Simulation summary

We ran HSE06 on TiGe3O8 (C2/m) and found that its theoretical band-gap energy is 3.60 eV. When MgNbGa2 (P4/mmm) is calculated with LDA, the theoretical band-gap energy is 0.00 eV. When Ti2MgC (R3m) is calculated with HSE06, the theoretical band-gap energy is 0.00 eV. When Cu2RhPt (Cmmm) is calculated with LDA+SOC, the theoretical band-gap energy is 0.00 eV. When Al6MoWCo4 (I4/mmm) (on the lattice of Ti6MoWCo4) is calculated with PBEsol+DMFT, the theoretical band-gap energy is 0.00 eV. When Sn2Ag2Sr3P4 (P-3m1) is calculated with HSEsol, the theoretical band-gap energy is 0.00 eV. When ordered Si0.5Ge0.25Sn0.25 (Cm) is calculated with LAK, the theoretical band-gap energy is 0.00 eV. When Bi2SSe2 (C2/m) is calculated with HSE06+D3(BJ), the theoretical band-gap energy is 1.43 eV. We ran r²SCAN on ordered In0.6Al0.4As (I-4m2) (keeping the In3Al2P5 lattice) and found that its theoretical band-gap energy is 1.33 eV. When In2B2P3Sb (R3m) is calculated with HSE06 (remark: doubtful), the theoretical band-gap energy is 0.36 eV. We ran HSE06 on ordered Cs0.5Na0.5CdSb (P-3m1) and found that its theoretical band-gap energy is 0.32 eV. When InZn2Lu (Fm-3m) is calculated with HSE06, the theoretical band-gap energy is 0.00 eV.